Calculated properties

We ran HSE06 on C16H12CuN8 in C2/c and found that its calculated least direct gap is 3.94 eV.